Computed values

Compound	Method	Remark	Result
C49 ZrSi₂ (010)/L21 Co₂FeAl (100) interface	r²SCAN+rVV10	-	separation work 4.94 J m⁻²; minimum interfacial distance 2.16 Å; Φ(ZrSi₂) − Φ(Co₂FeAl) 1.23 eV
cubic LaMg (100)/tetragonal InGaSb₂ (001) [zincblende (100)] interface	r²SCAN+rVV10	this method failed a lab check: work of separation	separation work 2.36 J m⁻²
trigonal TiTe₂ (0001) on top of tetragonal Ba₃SiO₅ (112)	r²SCAN+rVV10 with HSE06 band edges	this method failed a lab check: a barrier's change between two metals on one substrate	Ec − EF at the interface 4.40 eV; EF − Ev at the interface 0.54 eV
Hf₅Si₃ contact on Si (110), with segregated Pt	r2SCAN	-	interface energy per unit area 0.35 J m⁻²
I4/mmm Sr3Ti2O7(001) on P21/c ZnAs2(100)	r²SCAN+rVV10 with HSE06 band edges	-	VBM of Sr₃Ti₂O₇ relative to ZnAs₂ -2.73 eV; CBM of Sr₃Ti₂O₇ relative to ZnAs₂ -0.16 eV
α-Bi₂Ti₄O₁₁ (201) on top of cubic GeTe (110)	r²SCAN+rVV10 with HSE06 band edges	-	VBM of Bi₂Ti₄O₁₁ relative to GeTe -3.39 eV; CBM of Bi₂Ti₄O₁₁ relative to GeTe -0.11 eV
W (110) on top of Mo₂C (110) (ζ-Fe2N type)	r²SCAN+rVV10	-	ideal work of separation (W_sep) 4.66 J m⁻²; work of adhesion (capped at twice the metal surface energy) 4.66 J m⁻²; contact angle (CA) 79 deg; equilibrium interfacial distance d0 1.98 Å
a-Al₂O₃/crystalline NbVC₂ interface, with 7 O/nm² at the interface	r2SCAN	a learned potential made the glass; this method failed its lab check	eWF 4.889 eV